{"formula": "ScVO₃", "sg": "Ibca", "xc": "r²SCAN", "bulk modulus B0 [GPa]": 197}
{"formula": "BaRu₂P₂", "sg": "I4/mmm", "xc": "r²SCAN", "atomic volume [A^3/atom]": 20}